Task: estimate the HSE06+SOC result for hole transport in kotoite-type cadmium orthoborate.
Answer: S at carrier concentration 1e+18 cm⁻³ and T = 300 K 564 uV/K, S at carrier concentration 1e+19 cm⁻³ and T = 300 K 367 uV/K, S at carrier concentration 1e+20 cm⁻³ and T = 300 K 181 uV/K and S at carrier concentration 1e+21 cm⁻³ and T = 300 K 58 uV/K

Task: estimate the HSE result for hole transport in Bi2 Li3 Sm1 in P-3m1, no. 164.
Answer: S at carrier concentration 1e+18 cm⁻³ and T = 300 K 4 uV/K, S at carrier concentration 1e+19 cm⁻³ and T = 300 K 52 uV/K and S at carrier concentration 1e+20 cm⁻³ and T = 300 K 42 uV/K

Task: estimate the r2SCAN+SOC result for free carriers (electrons) in RuB2-type osmium diboride (remark: The undoped crystal's own electrons and holes change the coefficient by 10 μV/K or more up to 10²¹ per cm³ at 300 K, up to 10²¹ at 600 K and up to 10²¹ at 900 K, and the second set's often at heavier doping and lower temperature too. Those values hang on the overlap, and on giving electrons and holes the same relaxation time. r2SCAN can close a real gap. HSE06 gives these bands no gap).
Answer: S at carrier concentration 1e+18 cm⁻³ and T = 300 K -2 uV/K, S at carrier concentration 1e+19 cm⁻³ and T = 300 K -2 uV/K, S at carrier concentration 1e+20 cm⁻³ and T = 300 K -2 uV/K and S at carrier concentration 1e+21 cm⁻³ and T = 300 K -3 uV/K

Q: What does HSE06+SOC give for electrons in Sr2PO3N in Pnma?
A: The S at carrier concentration 1e+18 cm⁻³ and T = 300 K is -398 uV/K, the S at carrier concentration 1e+19 cm⁻³ and T = 300 K is -208 uV/K and the S at carrier concentration 1e+20 cm⁻³ and T = 300 K is -65 uV/K.

Task: estimate the r2SCAN+SOC result for hole transport in Mg2 N2 Sr1 in P-3m1, no. 164.
Answer: S at carrier concentration 1e+18 cm⁻³ and T = 300 K 684 uV/K, S at carrier concentration 1e+19 cm⁻³ and T = 300 K 486 uV/K, S at carrier concentration 1e+20 cm⁻³ and T = 300 K 291 uV/K and S at carrier concentration 1e+21 cm⁻³ and T = 300 K 121 uV/K

Q: What does HSE06+SOC give for hole transport in Al10 Ba3 O20 Pt1 in C2/m, no. 12?
A: The S at carrier concentration 1e+18 cm⁻³ and T = 300 K is 674 uV/K, the S at carrier concentration 1e+19 cm⁻³ and T = 300 K is 476 uV/K, the S at carrier concentration 1e+20 cm⁻³ and T = 300 K is 276 uV/K and the S at carrier concentration 1e+21 cm⁻³ and T = 300 K is 64 uV/K.

Q: What does r2SCAN+SOC give for hole transport in As1 Ca1 Sb1 Sr1 Zn1 in Cmc21, no. 36 (remark: The undoped crystal's own electrons and holes change the coefficient by 10 μV/K or more up to 10¹⁸ per cm³ at 900 K, and the second set's often at heavier doping and lower temperature too. Those values hang on the gap, and on giving electrons and holes the same relaxation time. r2SCAN usually makes a gap too narrow. HSE06 gives these bands a gap of 0.83 eV)?
A: The S at carrier concentration 1e+18 cm⁻³ and T = 300 K is 328 uV/K, the S at carrier concentration 1e+19 cm⁻³ and T = 300 K is 156 uV/K and the S at carrier concentration 1e+20 cm⁻³ and T = 300 K is 69 uV/K.

Task: estimate the HSE06+SOC result for free carriers (electrons) in Al2 O5 Sn1 in Cmcm, no. 63.
Answer: S at carrier concentration 1e+18 cm⁻³ and T = 300 K -376 uV/K, S at carrier concentration 1e+19 cm⁻³ and T = 300 K -188 uV/K and S at carrier concentration 1e+20 cm⁻³ and T = 300 K -57 uV/K